Calculations on a GaAlPAs(112̄0) slab (space group P3m1) (7.9 Å film) with GGA-PBEsol yield an ionization energy of 5.5 eV.
Calculations on a ScAl₂N₃(0001) slab (space group P3̄m1) (12.7 Å film) with GGA-PBE yield an ionization energy of 4.1 eV.
Calculations on the (110) surface of LiBiI4 (space group Imma) (12.5 Å film) with GGA-PBEsol yield an ionization energy of 5.9 eV.
With GGA-PBE, we obtain for a sheet of WMoS4 (space group Pm) (4 layers) (remark: doubtful) an ionization energy of 5.2 eV.
Calculations on a NaSbSSe(112̄0) slab (space group R3m) (6.1 Å film) with GGA-PBE yield an ionization energy of 4.7 eV.
Calculations on a rutile tin dioxide(100) slab (space group P4₂/mnm) (9.7 Å film) with r2SCAN+D3(BJ) yield an ionization energy of 8.4 eV. In the lab, SnO2 (P42/mnm) shows an ionisation energy of 8.6 eV.
Calculations on a barium orthotitanate(001) slab (space group I4/mmm) (13.5 Å film) with HSE yield an ionization energy of 4.1 eV.
With r²SCAN, we obtain for a HgZnSeTe(112̄0) slab (space group R3m) (8.6 Å film) an ionization energy of 5.6 eV.
Calculations on the (100) surface of HfTiO4 (space group I-4m2) (7.8 Å film) with GGA-PBE yield an ionization energy of 6.9 eV.
With r2SCAN+D4, we obtain for an atomically thin sheet of ordered In₀.₅Ga₀.₅Se (space group P3̄m1) (1 layer) (remark: doubtful) an ionization energy of 6.3 eV.
With r2SCAN+D4, we obtain for a silver diphosphide(001) slab (space group P2₁/c) (18.1 Å film) an ionization energy of 5.3 eV.
Calculations on an atomically thin sheet of Si₃H (with Cl for the outermost H) with WC yield an ionization energy of 5.7 eV.
With optB88-vdW, we obtain for a lanthanum yttrium oxide(112̄0) slab (space group P3m1) (7.6 Å film) an ionization energy of 4.4 eV.
Calculations on a GeZrO₄(010) slab (space group Cmmm) (6.7 Å film) with GGA-PBE yield an ionization energy of 7.5 eV.
With r²SCAN, we obtain for a (110) slab of orthorhombic tridymite (silica) (space group C222₁) (4.4 Å film) an ionization energy of 8.7 eV. As measured, SiO2 (amorphous) has an ionisation energy of 9.4 eV.
Calculations on an atomically thin sheet of sudovikovite (platinum diselenide) (1 layer) with optB88-vdW yield an ionization energy of 5.8 eV.
Calculations on a neutral Se-on-S antisite defect (SeS) (6-fold site) in a sheet of ordered Sc₂S₁.₅Se₁.₅ (20-atom cell) with WC yield an ionization energy of 6.4 eV.
With rev-vdW-DF2, we obtain for an atomically thin sheet of boron nitride (space group Fmm2) (3 layers) an ionization energy of 5.9 eV.
Calculations on a Cd₃HgZnTe₅(010) slab (space group Cm) (9.1 Å film) with GGA-PBE yield an ionization energy of 5.1 eV.
With r²SCAN, we obtain for a B1 strontium sulfide(110) slab (12.7 Å film) an ionization energy of 4.3 eV.
With GGA-PBE, we obtain for the (001) surface of high-temperature clinoenstatite (MgSiO3) (space group C2/c) (7.4 Å film) an ionization energy of 5.9 eV.
Calculations on an ordered ZnS₀.₅Se₀.₅(112̄0) slab (space group R3m) (3.9 Å film) with PBE0@PBE yield an ionization energy of 7.1 eV.
With HSE06@PBE, we obtain for a K2NiF4-type barium orthostannate(001) slab (6.6 Å film) an ionization energy of 4.9 eV.
With HSEsol, we obtain for the (11-20) surface of Al3PAs2 (space group P3m1) (6.0 Å film) an ionization energy of 5.9 eV.